r2SCAN+rVV10 run on β-Si3N4(0001) with a mixed termination of 6.0 NH2 nm⁻² and 6.0 NH nm⁻², etch step (*N)2(*NH)Si(OCH3) + HF(g) → (*N)2(*NH)SiF + CH3OH(g) (HF replacing OCH3), 1.50 nm² cell (remark: this method missed its lab check on barriers) finished: E_act (adsorbed reactants → TS) = 2.02 eV
PBE0-D3(BJ)//ωB97X-D3(BJ) run on dissociative attachment of an electron to the isolated 1:1 pyridine adduct of Pt(CO)3 to give the Pt(CO)3⁻ anion and free pyridine, py: pyridine (remark: not checked against measurements) finished: thermodynamic threshold (T = 0 K) = -1.08 eV
r2SCAN+rVV10//rev-vdW-DF2 run on surface-bound NH3 on aluminum-terminated NiAl(100) (remark: the same calculation in rev-vdW-DF2 missed its lab check on binding energies) finished: ΔG_ads (harmonic approximation, 200 °C, 10 Pa) = -0.31 eV, ΔG_ads (harmonic approximation, 300 °C, 10 Pa) = -0.09 eV, ΔG_ads (harmonic approximation, 400 °C, 10 Pa) = 0.12 eV
RPBE on rescaled rev-vdW-DF2 geometries run on outward hopping of H atoms at the stepped (211) facet of Rh, the most weakly bound atom of an adsorbed layer of 15.5 H atoms/nm² (11 per cell), with the others left on the surface, from its most stable site 2.15 to 4.3 Å deep to that up to 2.15 Å deep (remark: not checked against measurements) finished: overall activation barrier Ea (not ZPE-corrected) = 0.34 eV
r2SCAN run on amorphous InZnO_x (In/Zn = 1/2), O atom (bonded to 1 In and 3 Zn at 1.93 to 2.23 Å), defect-free, quenched sample 4 (remark: such values missed their lab check; a learned potential made the glass) finished: oxygen-17 quadrupolar coupling C_Q = 2.60 MHz, asymmetry ηQ of the quadrupole coupling tensor = 0.20
r2SCAN+rVV10 run on Mo_2/InP(110) (clean surface), lowest form found, including any reaction with the surface (remark: an atom lies within the surface; the lowest form lies wholly beneath the top layer; it reacts with the surface, and a lower structure may well be missing) finished: shortest Mo-Mo distance in the cluster = 2.90 Å, cluster charge by Bader (QTAIM) partitioning = 1.43 e, total Hirshfeld spin moment of the cluster = 1.5 μB, adhesion energy from a single-point free-cluster reference at the supported geometry (positive if bound) = 7.47 eV
HSE06 run on Si, substitutional tin impurity paired with nickel in an interstitial position (Sn_Si–Ni_i), charge +1, spin 1/2, about Cs symmetry, nucleus: Si with 3 Si at 2.34 to 2.36 Å, 1 Ni at 2.38 Å and 1 Sn at 2.66 Å, 2.38 Å from the atom with the most spin, mean of 2 alike (remark: sensitive to the k-mesh; the isotropic part lacks core polarization) finished: ²⁹Si isotropic hyperfine coupling constant = 7.40 MHz, axial component b of the ²⁹Si hyperfine tensor (A∥ = a + 2b) = -4.67 MHz
binary-encounter-Bethe (BEB) theory on G0W0 levels//ωB97X-D3(BJ) run on gaseous InMe(NH3), name: ammine(methyl)indium (remark: not checked against measurements) finished: total ionisation cross section σ_ion for 50 eV electrons = 11.8 Å², total ionisation cross section σ_ion for 70 eV electrons = 12.2 Å², total ionisation cross section σ_ion for 100 eV electrons = 11.7 Å², total ionisation cross section σ_ion for 200 eV electrons = 9.34 Å², total ionisation cross section σ_ion for 500 eV electrons = 5.58 Å², total ionisation cross section σ_ion for 1000 eV electrons = 3.42 Å²
rev-vdW-DF2 run on substitutional Rh on one Si site 0.4 Å below the Si-terminated TaSi2(10-12) surface (remark: this method missed its lab check on pure metals) finished: ΔE_sub (Rh from Rh(s), Si to Si(s)) = 0.76 eV, segregation energy E_seg with respect to the same type of site at a depth of 4.2 Å (negative if this site is favoured) = -0.38 eV
r2SCAN run on aluminum-doped Hf0.25Zr0.75O2, monoclinic P21/c polymorph, 12.5% cation-site substitution, 3.12% of O sites vacant as compensation, stress-free, one quasi-random Zr21Hf7Al4O62 cell (remark: not checked against measurements) finished: one third of the trace of the optical dielectric tensor = 4.61
rev-vdW-DF2 run on NbBr5 adsorbed on Si-terminated NbSi2(10-12) precovered with 5.2 I per nm², 1.53 nm² cell (remark: this method missed its lab check on clean surfaces; an adsorbed state may be short-lived; it may split as it lands; it binds differently on the clean surface) finished: adsorption energy relative to that on the clean surface (positive = destabilized) = 2.01 eV
RPBE on r2SCAN geometries run on cubic ZrN (Fm-3m), osmium atom occupying a nitrogen lattice site (Os_N) (remark: not checked against measurements) finished: defect formation energy of dissolved Os, chemical potentials set by bulk Os and N2 = 7.23 eV